interstitial hydrogen in amorphous indium gallium oxide (In:Ga = 1:1), 180-atom supercell, sample 7
functional: HISS + transition-state theory with r2SCAN prefactors
remark: a learned potential made the glass; the activation energy is too high, to judge by measurements
activation energy E$_a$ for diffusion of the defect with charge +1 between 100 and 400 °C: 1.84 eV
log10 of the Arrhenius prefactor of the diffusivity in cm²/s for charge +1 between 100 and 400 °C: -0.8

oxygen vacancy in amorphous mixed In–Zn oxide, metal ratio In:Zn = 5:1, 174-atom supercell, sample 5
functional: HSE06 + transition-state theory with r2SCAN prefactors
remark: a learned potential made the glass; not checked against measurements; corrected for the glass's own relaxation
activation energy E$_a$ for diffusion of the defect with charge +2 between 100 and 400 °C: 0.91 eV
log10 of the Arrhenius prefactor of the diffusivity in cm²/s for charge +2 between 100 and 400 °C: -2.6